Calculated properties

According to PBEsol ΔSCF on r2SCAN+rVV10 geometries, a surface Rh atom (bonded to H and 9 Rh, and to Si of the adsorbate; 0.1 Å above the adsorbate-free surface's top heavy atom; one of 3 alike) beside reacted SiH3(NiPr2) (split into C6H14NSi (on Rh) and 3 × H (on Rh)) on clean Rh(111) surface (coverage 1.01 × 10¹⁴ cm⁻²) (remark: its lab check passed, but had no case like this; other products may be lower) has a Rh 3d5/2 core-level binding energy relative to E$_{F}$ (calibrated against one experimental peak) of 306.96 eV and a rhodium 3d5/2 core-electron binding energy shift (ΔCEBE) from the same level in the substrate of -0.26 eV.